First-principles data

Compound	Case	Functional	Remark	Nearest-neighbour distance dNN of F (neighbour: La), charge -1 [Å]	F displacement from the ideal lattice site, charge state -1 [Å]
cubic lanthanum(III) oxide	F substitutional on O	DD-RSH-CAM	this charge state isn't settled	2.48	0.16